Calculated properties

At the r2SCAN level, Li₈TlPb₂BiO₁₂ (P2) shows an energy above competing phases of 10 meV/atom.